Computed values

formula & symmetry & case & theory & remark & result \\
\hline
HfH2Se2 & C2/m, No. 12 & (010) surface, 11.4 Å thick layer & HSE06 hybrid DFT & - & conduction band minimum below the vacuum level 4.50 eV \\
Cd6S4SeTe & R3 & - & DSH & - & theoretical largest gap near EF 2.185 eV; theoretical energy gap between occupied and unoccupied states 2.185 eV \\
Sc2Ir5B4 & Fmmm, No. 69 & neutral B vacancy, vs. pure elements, 33 atoms/cell & HSE06 hybrid DFT & doubtful: it includes the strain energy of another functional's geometry & energy of formation 1.23 eV \\
Pb7S3Se4 & C2/m, No. 12 & substitutional Br impurity at the S site (site 1 of 2), substituted fraction x = 1/9 & r2SCAN meta-GGA & - & energy of substitution 0.16 eV \\
Ba2MgBi2 & C2/c, No. 15 & substitutional Na impurity at the Mg site, substituted fraction x = 1/6 & HSE06 hybrid DFT & doubtful: it includes the strain energy of another functional's geometry & energy of substitution 0.98 eV \\
TaMo7N8 & Cm, No. 8 & substitutional P impurity at the N site (site 5 of 6), substituted fraction x = 1/16 & r2SCAN meta-GGA & - & lattice constant a 10.15 Å; length of lattice vector b 5.819 Å; unit-cell parameter c 5.683 Å; average bond length at the dopant site (6 nearest neighbors) 2.368 Å; relative change in mean atomic volume 3.126 % \\
Ga4AlAs5 & Cm, No. 8 & (010) surface, 4.0 Å thick layer & DFT (PBEsol) & - & conduction band minimum below the vacuum level 3.74 eV \\
In3Ga2Al2As7 & P1, No. 1 & neutral In vacancy (site 1 of 3), 28 atoms/cell & HSE06 hybrid DFT & - & theoretical largest gap near EF 0.924 eV; theoretical energy gap between occupied and unoccupied states 0.000 eV \\
WRh2Co & - & (100) film, about 8 Å thick ({0001} on the underlying hexagonal axes), with Cu for the outermost Co & DFT (PBEsol) & - & average nearest-neighbor distance 2.522 Å; height difference Δz between the highest and lowest atoms 6.579 Å; minimum distance d_min from a substitution site to any atom in the rest of the slab 2.627 Å \\
Cd8SSeTe6 & R3m & neutral S-on-Te antisite (site 3 of 6), 48-atom cell & HSE06 hybrid DFT & - & theoretical largest gap near EF 1.065 eV; theoretical energy gap between occupied and unoccupied states 1.065 eV \\
V4Ni3 & P6/mmm & - & HSE06 hybrid DFT & - & electronic density of states near the Fermi level (within about 0.4 eV) 0.702 states/eV per atom \\
Mg2InN & R-3m & (11-20) surface, 4.8 Å film & optB88-vdW & doubtful: it includes the strain energy of another functional's geometry & surface energy γ 1.32 J/m2 \\
orthorhombic strontium digermanide & - & neutral Ge vacancy (site 2 of 3), 24 atoms/cell & HSE06 hybrid DFT & - & theoretical largest gap near EF 0.320 eV; theoretical energy gap between occupied and unoccupied states 0.320 eV; net spin magnetic moment per cell 2 μB; maximum local spin moment 0.168 μB \\
W6IrCo & Pm-3 & neutral Co vacancy, 32-atom cell, from the pure elements & r2SCAN meta-GGA & - & energy of formation 3.02 eV \\
Fr2AgInCl6 & Fm-3m, No. 225 & neutral Fr vacancy, 40 atoms/cell & HSE06 hybrid DFT & doubtful & net spin magnetic moment per cell 1 μB \\
BaCuAs & I41md, No. 109 & (100) surface, 11.0 Å thick layer & optB88-vdW & doubtful: it includes the strain energy of another functional's geometry & surface energy γ 0.98 J/m2 \\